| Formula | Space group | Functional | Result |
|---|---|---|---|
| MoCr4 | I4/m | DFT (r2SCAN) | EFG V_zz (Mo) -4.13 ×10²¹ V/m²; η_Q(Mo) 0.00; Mo quadrupolar coupling constant C_Q (absolute value) 2.20 MHz; highest Mo NQR frequency 0.659 MHz; EFG V_zz (Cr) -1.02 ×10²¹ V/m²; η_Q(Cr) 0.47 |
| rhombohedral ZnTi(SO4)3 | R3c | DFT (r2SCAN) | EFG V_zz (Zn) -1.20 ×10²¹ V/m²; η_Q(Zn) 0.00; Zn quadrupolar coupling constant C_Q (absolute value) 3.54 MHz; highest Zn NQR frequency 1.06 MHz; EFG V_zz (Ti) -0.60 ×10²¹ V/m²; η_Q(Ti) 0.00 |
| orthorhombic Fr2MnTe2 | Ibam | r2SCAN+rVV10 | EFG V_zz (Te) -9.42 ×10²¹ V/m²; η_Q(Te) 0.05 |
| tetragonal NaLi4I5 | I4/mmm | r2SCAN+rVV10 | EFG V_zz (Na) 0.30 ×10²¹ V/m²; η_Q(Na) 0.00; Na quadrupolar coupling constant C_Q (absolute value) 0.763 MHz; highest Na NQR frequency 0.382 MHz |
| PNH2F2 | P21/c | r2SCAN+rVV10 | EFG V_zz (P) -18.4 ×10²¹ V/m²; η_Q(P) 0.29; EFG V_zz (N) -7.09 ×10²¹ V/m²; η_Q(N) 0.09; N quadrupolar coupling constant C_Q (absolute value) 3.51 MHz; highest N NQR frequency 2.71 MHz |
| triclinic C11H9F3RuS | P-1 | r2SCAN+rVV10 | EFG V_zz (Ru) 11.4 ×10²¹ V/m²; η_Q(Ru) 0.17; Ru quadrupolar coupling constant C_Q (absolute value) 127 MHz; highest Ru NQR frequency 37.9 MHz; EFG V_zz (S) -28.8 ×10²¹ V/m²; η_Q(S) 0.64 |
| NaTl2VCl6 | C2/m | r2SCAN+U+rVV10 | EFG V_zz (Na) -0.49 ×10²¹ V/m²; η_Q(Na) 0.01; Na quadrupolar coupling constant C_Q (absolute value) 1.24 MHz; highest Na NQR frequency 0.622 MHz; EFG V_zz (Tl) 0.69 ×10²¹ V/m²; η_Q(Tl) 0.56 |
| monoclinic Rb2ReI4Br2 | C2/m | r2SCAN+rVV10 | EFG V_zz (Rb) 0.57 ×10²¹ V/m²; η_Q(Rb) 0.33; Rb quadrupolar coupling constant C_Q (absolute value) 1.85 MHz; highest Rb NQR frequency 0.939 MHz; EFG V_zz (Re) -6.05 ×10²¹ V/m²; η_Q(Re) 0.34 |
| hexagonal Sc6Sb2P | P-62m | DFT (r2SCAN) | EFG V_zz (Sb) -1.04 ×10²¹ V/m²; η_Q(Sb) 0.28; Sb quadrupolar coupling constant C_Q (absolute value) 13.7 MHz; highest Sb NQR frequency 4.04 MHz; EFG V_zz (P) -3.01 ×10²¹ V/m²; η_Q(P) 0.05 |
| PdSBr2 | P-1 | r2SCAN+rVV10 | EFG V_zz (S) 20.7 ×10²¹ V/m²; η_Q(S) 0.18; S quadrupolar coupling constant C_Q (absolute value) 34.7 MHz; highest S NQR frequency 17.4 MHz |
| Zn4(C2O4)(PO4)2·2H2O | P21/c | r2SCAN+rVV10 | EFG V_zz (C) 3.83 ×10²¹ V/m²; η_Q(C) 0.36; EFG V_zz (P) -1.16 ×10²¹ V/m²; η_Q(P) 1 |
| trigonal SrLaNi2Sb2 | P-3m1 | DFT (r2SCAN) | EFG V_zz (Sb) -5.69 ×10²¹ V/m²; η_Q(Sb) 0.00; Sb quadrupolar coupling constant C_Q (absolute value) 74.7 MHz; highest Sb NQR frequency 22.4 MHz |
| monoclinic C2H12F4N2O2V | P21 | r2SCAN+U+rVV10 | EFG V_zz (V) 5.46 ×10²¹ V/m²; η_Q(V) 0.10; V quadrupolar coupling constant C_Q (absolute value) 6.87 MHz; highest V NQR frequency 1.47 MHz |
| tetragonal Fe2VGa | P4/mmm | DFT (r2SCAN) | EFG V_zz (Ga) -4.07 ×10²¹ V/m²; η_Q(Ga) 0.33; Ga quadrupolar coupling constant C_Q (absolute value) 16.8 MHz; highest Ga NQR frequency 8.56 MHz |
| Ag2ZnBr4 | I-42m | r2SCAN+rVV10 | EFG V_zz (Ag) -2.39 ×10²¹ V/m²; η_Q(Ag) 0.00; EFG V_zz (Zn) 1.48 ×10²¹ V/m²; η_Q(Zn) 0.00; Zn quadrupolar coupling constant C_Q (absolute value) 4.36 MHz; highest Zn NQR frequency 1.31 MHz |
| rhombohedral MnIn2GeO6 | R3 | r2SCAN+U | EFG V_zz (Mn) 3.13 ×10²¹ V/m²; η_Q(Mn) 0.00; Mn quadrupolar coupling constant C_Q (absolute value) 25.0 MHz; highest Mn NQR frequency 7.50 MHz; EFG V_zz (Ge) 0.85 ×10²¹ V/m²; η_Q(Ge) 0.00 |
| tetragonal Ra2Ca2Bi2S | I4/mmm | r2SCAN+rVV10 | EFG V_zz (Ra) -13.2 ×10²¹ V/m²; η_Q(Ra) 0.00; EFG V_zz (Ca) -4.76 ×10²¹ V/m²; η_Q(Ca) 0.14; Ca quadrupolar coupling constant C_Q (absolute value) 4.70 MHz; highest Ca NQR frequency 1.00 MHz |
| orthorhombic Sr2PdZn5 | Cmcm | DFT (r2SCAN) | EFG V_zz (Pd) 8.22 ×10²¹ V/m²; η_Q(Pd) 0.24; Pd quadrupolar coupling constant C_Q (absolute value) 131 MHz; highest Pd NQR frequency 38.9 MHz |
| tetragonal Hf2MoGa | P4/mmm | DFT (r2SCAN) | EFG V_zz (Hf) 1.33 ×10²¹ V/m²; η_Q(Hf) 0.00; Hf quadrupolar coupling constant C_Q (absolute value) 108 MHz; highest Hf NQR frequency 23.2 MHz; EFG V_zz (Mo) 10.2 ×10²¹ V/m²; η_Q(Mo) 0.00 |
| monoclinic YSbO4 | P21/c | DFT (r2SCAN) | EFG V_zz (Y) 7.72 ×10²¹ V/m²; η_Q(Y) 0.83; EFG V_zz (Sb) 6.09 ×10²¹ V/m²; η_Q(Sb) 0.40; Sb quadrupolar coupling constant C_Q (absolute value) 80.0 MHz; highest Sb NQR frequency 23.3 MHz |
| orthorhombic La3CuO6 | Cmc21 | DFT (r2SCAN) | EFG V_zz (Cu) -8.79 ×10²¹ V/m²; η_Q(Cu) 0.29; Cu quadrupolar coupling constant C_Q (absolute value) 46.8 MHz; highest Cu NQR frequency 23.7 MHz |
| orthorhombic Y2CuScTe5 | Cmc21 | r2SCAN+rVV10 | EFG V_zz (Cu) 3.45 ×10²¹ V/m²; η_Q(Cu) 0.01; Cu quadrupolar coupling constant C_Q (absolute value) 18.4 MHz; highest Cu NQR frequency 9.18 MHz; EFG V_zz (Sc) -1.38 ×10²¹ V/m²; η_Q(Sc) 0.29 |
| orthorhombic Nb12Al3Sn | Pmmm | DFT (r2SCAN) | EFG V_zz (Sn) 1.83 ×10²¹ V/m²; η_Q(Sn) 0.86 |
| monoclinic caesium hydrogen sulphate (CsHSO4) | P21/c | DFT (r2SCAN) | EFG V_zz (Cs) -2.54 ×10²¹ V/m²; η_Q(Cs) 0.88; Cs quadrupolar coupling constant C_Q (absolute value) 0.211 MHz; highest Cs NQR frequency 0.041 MHz; EFG V_zz (H) 2.57 ×10²¹ V/m²; η_Q(H) 0.15 |